DFT results

r2SCAN+U run on Cu8Fe4Sc4Ti2O21 (P1) finished: formation energy = -2.11 eV per atom
r2SCAN+rVV10 run on HgGe2Bi2 (I41/amd) finished: formation energy = 0.23 eV per atom